Calculated properties

HfZr3Se6Te2 (space group P3m1) (biaxially strained by -1.5% in the (0001) plane) was studied in rVV10, where its density of states within about 0.4 eV of the Fermi level equals 0.250 states/eV per atom, its energy relative to the unstrained cell equals 4.499 meV/atom and its mean in-plane stress, positive in tension equals -1.681 GPa.
Within PBEsol, Hf2TaCu (space group P4/mmm) is found to have a density of states within about 0.2 eV of the Fermi level of 1.009 states/eV per atom, a mean Fermi velocity of 3.239 10⁵ m/s, a Drude plasma energy (mean over directions) of 4.561 eV, a Drude plasma energy (in the basal plane) of 5.054 eV, a Drude plasma energy (along c) of 3.367 eV and a resistivity times mean free path, ρλ (mean over directions) of 10.12 10⁻¹⁶ Ω m².